Calculated properties

compound, symmetry, system, functional, remark, surface energy [J/m²], experiment
TiNiSi4, "P4/mmm, #123", "(101) slab, 9.5-Å-thick slab", MACE-MPA-0 (machine-learned potential), -, 1.3, -
Ti2N2O, Cmc21, "(010) surface, 12.1 Å film", PW91, doubtful: it includes the strain energy of another functional's geometry, 1.4, -
AuCu2Sn, "Ama2, #40", "(100) slab, 4.3-Å-thick slab", GGA-PBE, doubtful: it includes the strain energy of another functional's geometry, 0.7, -
Ga2AsN, "Cm, #8", "(010) slab, 10.7-Å-thick slab", GGA-PBE, doubtful: it includes the strain energy of another functional's geometry, 0.6, -
Ge3SSeTe, "Cm, #8", "(010) slab, 6.0-Å-thick slab", PET-OMAD-S (machine-learned potential), -, 0.5, -
TaNbN2, "Imm2, #44", "(100) slab, 4.4-Å-thick slab", GGA-PBE, -, 3.0, -
rutile-type SiO2, -, "(001) slab, 4.0-Å-thick slab", r2SCAN meta-GGA, doubtful: it includes the strain energy of another functional's geometry, 3.3, "SiO2 (phase not stated): mean surface energy = 0.2577 J/m² (powder, filler surface in air, sum of dispersion and polar components, gravimetric wetting measurement)"
B1 ZnO, -, "(001) slab, 6.4-Å-thick slab", GGA-PBE, doubtful: it includes the strain energy of another functional's geometry, 0.5, -
ZrPtGe2, Pmn21, "(100) surface, 8.2 Å film", GGA-PBE, -, 1.2, -
LaNi2P2, "I4/mmm, #139", "(100) slab, 4.0-Å-thick slab", GGA-PBE, -, 1.2, -
tetragonal Fe2As, "P4/nmm, #129", "(100) slab, 9.2-Å-thick slab", MACE-MPA-0 (machine-learned potential), -, 1.1, -
SnGe2SeTe2, "P3m1, #156", "(11-20) slab, 6.3-Å-thick slab", PET-OMat-S (machine-learned potential), -, 0.3, -
HfN, "P6_3/mmc, #194", "(10-10) slab, 10.9-Å-thick slab", r2SCAN meta-GGA, doubtful: it includes the strain energy of another functional's geometry, 2.3, -
MnCo3, "Pm-3m, #221", "(111) slab, 3.9-Å-thick slab", PET-OMat-S (machine-learned potential), -, 2.2, -
TiCu2Al, "P4mm, #99", "(110) slab, 8.3-Å-thick slab", r2SCAN meta-GGA, -, 1.7, -
CsI, Fm-3m, "(001) surface, 11.4 Å film", GGA-PBEsol, -, 0.1, -
MoGeSi, "Cmcm, #63", "(001) slab, 11.6-Å-thick slab", GGA-PBE, -, 1.9, -
InBi, "P4/nmm, #129", "(100) slab, 5.0-Å-thick slab", GGA-PBE, -, 0.3, -
FePd, "R-3m, #166", "(11-20) slab, 9.5-Å-thick slab", GGA-PBE, -, 1.6, -
CuInF4, C2/m, "(100) surface, 6.9 Å film", GGA-PBEsol, -, 0.7, -
L12 TiCo3, -, "(111) slab, 6.1-Å-thick slab", PET-OMat-S (machine-learned potential), -, 2.3, -
thortveitite-type In2Si2O7, -, "(110) slab, 5.2-Å-thick slab", GGA-PBEsol, doubtful: it includes the strain energy of another functional's geometry, 1.2, -
TiAlC2, "R-3m, #166", "(10-10) slab, 3.6-Å-thick slab", GGA-PBE, -, 1.5, -
W2B, I4/mcm, "(101) surface, 9.0 Å film", PET-MAD-S 1.6 (machine-learned potential), -, 3.5, -
NiCu6, "C2/m, #12", "(100) slab, 12.4-Å-thick slab", r2SCAN meta-GGA, -, 1.7, -
ZrN, P63/mmc, "(10-10) surface, 11.0 Å film", r2SCAN meta-GGA, doubtful: it includes the strain energy of another functional's geometry, 1.7, -
In2Ga3P2As3, "Imm2, #44", "(010) slab, 6.1-Å-thick slab", GGA-PBEsol, -, 0.7, -
AlGa2P3, "Cmc2_1, #36", "(100) slab, 17.5-Å-thick slab", GGA-PBE, -, 0.6, -
HfNiGeSi, "P2_1/m, #11", "(010) slab, 7.3-Å-thick slab", r2SCAN meta-GGA, doubtful: it includes the strain energy of another functional's geometry, 1.8, -
w-BN, -, "(11-20) slab, 7.7-Å-thick slab", non-SCC DFTB+LJ (tight binding), -, 1.5, -
CoNi2Al3, P4/mmm, "(110) surface, 6.0 Å film", PET-OMAD-S (machine-learned potential), -, 1.9, -
ScAlN2, "I4_1/amd, #141", "(001) slab, 4.2-Å-thick slab", LAK, doubtful: it includes the strain energy of another functional's geometry, 1.4, -